Simulation summary

SCAN gives NiKCsF6 (F-43m) a heat of formation of -2.5 eV atom⁻¹.
PBEsol predicts that ZnCdO2 (P3m1) (remark: doubtful: it includes the strain energy of another functional's geometry) has a heat of formation of -1.2 eV atom⁻¹.
PBE predicts that AlScGaInO6 (Cm) ((001) in-plane biaxial strain of +1.5%) has a lattice parameter a of 13.19 Å, a unit cell dimension b of 3.248 Å, a c of 5.961 Å, a mass density of 4.691 g/cm³, a mean distance to the closest neighbouring atom of 1.888 Å and a distance from scandium to the closest atom in its first coordination shell of 2.052 Å.
PBEsol gives GaAlNAs (R3m) a mass density of 4.308 g/cm³, a mean distance to the closest neighbouring atom of 2.327 Å, a lattice parameter a of 3.064 Å, a c of 26.41 Å and a mean distance d_avg of the 3 nearest atoms from the Al site of 1.770 Å.
LDA predicts that Ga2TeSe (R3m) ((0001) in-plane biaxial strain of -1%) (remark: without LO-TO splitting) has a highest optical phonon frequency at Γ of 306 cm^-1.
PBE gives InCuPI (I212121) (under +3% shear between [010] and [001]) (remark: doubtful: the gap is so narrow that the bands may be inverted) an electron effective mass of 0.06 m0.
PBEsol gives HfTaC2 (P-4m2) (-1% biaxial strain in the (100) plane) a c of 4.865 Å, a mass density of 11.02 g/cm³, a mean distance to the closest neighbouring atom of 2.087 Å, a distance from tantalum to the closest atom in its first coordination shell of 2.064 Å, a longest Ta bond length in the first coordination shell of 2.073 Å and an out-of-plane strain normal to (100) of 1.013 %. In the lab, unstrained Ta0.5Hf0.5C (alloy, rock salt, Fm-3m) shows a density of 13.6 g/cm³ (X-ray diffraction).
WC gives CdPtBa (P-6m2) a density of states within about 0.2 eV of the Fermi energy of 0.362 states/eV per atom and an average Fermi velocity of 5.651 10⁵ m/s.